DFT results

Within DFT (LDA), a neutral vacancy on the selenium sublattice (V_{Se}) (site 1 of 4) in ordered Ga0.5Al0.5Te0.5Se0.5 [P3m1, no. 156] (48 atoms per supercell, pure elements as reference) (remark: doubtful: it includes the strain energy of another functional's geometry) is found to have a formation energy E_f of 3.25 eV.
Within DFT-r2SCAN, a neutral vacancy on the silver sublattice (V_{Ag}) (site 3 of 7) in Ag14GaGe [Amm2, no. 38] (32 atoms per supercell, pure elements as reference) is found to have a formation energy E_f of 0.73 eV.
A neutral vacancy on the hafnium sublattice (V_{Hf}) (site 4 of 4) in C2Hf4N3Nb [Cm, no. 8] (30 atoms per supercell, pure elements as reference) was studied in r²SCAN+SOC (remark: doubtful: it includes the strain energy of another functional's geometry), where its formation energy E_f equals 3.61 eV.
A neutral vacancy on the silver sublattice (V_{Ag}) (site 2 of 5) in Ag5Al7 [Pm, no. 6] (in the aluminum-rich limit, using a cell of 24 atoms) was studied in PET-MAD-S 1.6 (machine-learned potential), where its formation energy E_f equals 0.66 eV.
A neutral vacancy on the lanthanum sublattice (V_{La}) in La2Ni2Zn [Immm, no. 71] (30 atoms per supercell, pure elements as reference) was studied in r²SCAN+rVV10+SOC (remark: doubtful: it includes the strain energy of another functional's geometry), where its formation energy E_f equals 2.14 eV.
Within DFT-PBEsol, a neutral magnesium self-interstitial (Mg_{i}) in CuMg3PtY3Zn [P3, no. 143] (27 atoms per supercell, pure elements as reference) is found to have a formation energy E_f of 2.05 eV.
A neutral Ba-on-K antisite in K2BaCuN6O12 [Fmmm] (44-atom cell, from the pure elements) was studied in PET-OMat-S (machine-learned potential) (remark: doubtful), where its formation energy E_f equals -2.28 eV.
A neutral vacancy on the oxygen sublattice (V_{O}) (next to 1 Fe) in FeO8SbSr4 [Cmmm, no. 65] (28 atoms per supercell, pure elements as reference) was studied in r²SCAN+rVV10 (remark: not the ground state), where its formation energy E_f equals 5.17 eV.